An O atom (bonded to 3 Ga; 3.52 Å from the defect) at interstitial H (charge -1; as a hydroxyl; nearest metals Ga at 2.3 Å, Zn at 2.8 Å, Ga at 3.0 Å, Ga at 3.1 Å and Ga at 3.1 Å) in amorphous Ga-Zn oxide (Ga:Zn = 5:1) was studied in LAK on r2SCAN geometries (remark: such values missed their lab check; a learned potential made the glass; metals trap two of the electrons, and in HSE06 such forms are almost never as stable as charge +1), where its ¹⁷O quadrupole coupling C_Q (eQV_zz/h) equals 5.64 MHz.
An O atom (bonded to 2 In, 1 Ga and 1 Zn; to 1 In, 1 Ga and 1 Zn without the defect; 3.63 Å from the defect) at an O vacancy holding one H (charge +1; as H on metal; the missing O was bonded to 1 In, 2 Ga and 1 Zn; nearest metals Ga at 2.0 Å, Ga at 2.2 Å, Zn at 2.2 Å, In at 2.6 Å and Ga at 2.9 Å) in amorphous In-Ga-Zn oxide (In:Ga:Zn = 2:3:1) was studied in r2SCAN meta-GGA (remark: such values missed their lab check; a learned potential made the glass; includes a lasting rearrangement of the glass), where its ¹⁷O quadrupole coupling C_Q (eQV_zz/h) equals 3.87 MHz and its asymmetry parameter η of the electric field gradient tensor equals 0.18.
Within r2SCAN meta-GGA, an O atom (bonded to 3 In and 1 Zn; 3.74 Å from the defect) at an O vacancy (charge 0; the missing O was bonded to 2 In and 3 Zn; nearest metals Zn at 1.7 Å, In at 2.0 Å, Zn at 2.2 Å, Zn at 2.6 Å and In at 2.6 Å) in indium zinc oxide (amorphous, 1 In per 1 Zn) (remark: such values missed their lab check; a learned potential made the glass; the sign means little, as η is near 1) is found to have a ¹⁷O quadrupole coupling C_Q (eQV_zz/h) of 2.36 MHz and an asymmetry parameter η of the electric field gradient tensor of 0.96.
An O atom (bonded to 1 In, 1 Ga and 1 Zn; 3.36 Å from the defect) at interstitial H (charge -1; as H on metal; nearest metals In at 1.7 Å, Ga at 2.8 Å, Ga at 3.5 Å and Zn at 3.7 Å) in low-density amorphous InGaZnO$_{4}$ (4.75 g/cm³) was studied in LAK on r2SCAN geometries (remark: such values missed their lab check; a learned potential made the glass; usually not the lowest form at this charge; the sign means little, as η is near 1), where its ¹⁷O quadrupole coupling C_Q (eQV_zz/h) equals -4.29 MHz.
An O atom (bonded to 1 In and 2 Ga; to 1 In, 2 Ga and 1 Zn without the defect; 3.79 Å from the defect) at an O vacancy (charge 0; the missing O was bonded to 1 In and 2 Ga; nearest metals In at 1.6 Å, Ga at 1.7 Å, Ga at 2.9 Å, In at 3.1 Å and Zn at 3.4 Å) in amorphous In-Ga-Zn oxide (In:Ga:Zn = 1:2:1) was studied in LAK on r2SCAN geometries (remark: such values missed their lab check; a learned potential made the glass; includes a lasting rearrangement of the glass), where its ¹⁷O quadrupole coupling C_Q (eQV_zz/h) equals 4.62 MHz.
An O atom (bonded to 4 Zn at 1.98 to 2.14 Å) in indium zinc oxide (amorphous, 1 In per 3 Zn) (pristine structure from quench run 1) was studied in LAK on r2SCAN geometries (remark: such values missed their lab check; a learned potential made the glass), where its ¹⁷O quadrupole coupling C_Q (eQV_zz/h) equals -1.71 MHz.
Within LAK on r2SCAN geometries, an O atom (bonded to 3 Ga at 1.79 to 2.08 Å) in a-InGaZnO (In:Ga:Zn = 2:2:1) (pristine structure from quench run 4) (remark: such values missed their lab check; a learned potential made the glass) is found to have a ¹⁷O quadrupole coupling C_Q (eQV_zz/h) of 4.04 MHz.
An O atom (bonded to 2 In and 1 Ga; 2.86 Å from the defect) at an O vacancy (charge 0; the missing O was bonded to 1 In and 2 Ga; nearest metals Ga at 1.4 Å, Ga at 1.6 Å, In at 2.6 Å, In at 3.8 Å and In at 3.9 Å) in indium gallium oxide (amorphous, 1 In per 1 Ga) was studied in LAK on r2SCAN geometries (remark: such values missed their lab check; a learned potential made the glass), where its ¹⁷O quadrupole coupling C_Q (eQV_zz/h) equals 3.61 MHz.